{"compound": "Cs4ZrSe4", "space_group": "P-421c", "method": "DFT-PBE", "net magnetic moment [μB/atom]": 0.0}